| Formula | Space group | Case | expt. | Functional | Remark | Work function [eV] |
|---|---|---|---|---|---|---|
| Rb2PdSe2 | Immm | (100) surface, 3.8 Å film | - | TASK | - | 3.07 |
| (100)-oriented CoPt₂ surface | I4/mmm | 5.4 Å slab | - | vdW-DF-cx | - | 5.10 |
| (110)-oriented WSTe surface | F4̄3m | 9.0 Å slab | - | PBEsol | - | 4.81 |
| Ni2Si | P4/nmm | (100) surface, 11.9 Å film | Ni2Si (Pnma): work function = 4.79 eV (polycrystal) | HSE06 | - | 4.71 |
| (010)-oriented Ti₂ZnGe₃ surface | Amm2 | 3.7 Å slab | - | PBEsol | - | 4.44 |
| (110)-oriented YZr₂Zn surface | P4mm | 9.3 Å slab | - | r2SCAN | - | 3.36 |
| MnFe2Ni3 | Amm2 | (010) surface, 5.2 Å film | - | HISS | - | 4.07 |
| (101)-oriented Sc₃Mo₄ surface | I4/mmm | 9.4 Å slab | - | HISS | - | 3.45 |
| TiRh2Al | I4/mmm | (100) surface, 4.1 Å film | - | LDA | - | 4.44 |
| (010)-oriented La₃Pt₃P₂ surface | Cmcm | 11.0 Å slab | - | r2SCAN | - | 3.38 |
| (001)-oriented Ni₄S surface | P4̄2₁c | 10.0 Å slab | - | MS1 | - | 4.33 |
| terbium diboride (TbB₂) | - | (11-20) film, approximately 8 Å thick | - | PBEsol | - | 2.88 |
| BaAsF | C2/m | (010) surface, 4.5 Å film | - | r2SCAN | - | 2.76 |
| (100)-oriented FeRh₂Sn surface | I4/mmm | 8.2 Å slab | - | LDA | - | 4.85 |
| CoTeS | P3m1 | sheet, 1-layer-thick film | - | rMS-RPBEl | doubtful | 4.35 |
| (100)-oriented MgCo₂B₂ surface | I4/mmm | 3.4 Å slab | - | AM05 | - | 3.63 |